DFT-PBEsol gives HfTi4N5 (space group C2/m, no. 12) a DOS near EF (about ±0.4 eV) of 0.396 states/eV per atom. DFT-r2SCAN gives Ti substituting for Cr in Cr (space group Im-3m) (3.12% Ti) a DOS near EF (about ±0.4 eV) of 0.618 states/eV per atom. AM05 gives the neutral point defect V_N (next to 6 Ti) in ZrTi3N4 (space group Pm-3m, no. 221) (supercell size: 32 atoms) a DOS near EF (about ±0.4 eV) of 0.396 states/eV per atom. SCAN predicts that WHfO4 (space group Pmmm, no. 47) has a DOS near EF (about ±0.4 eV) of 0.482 states/eV per atom.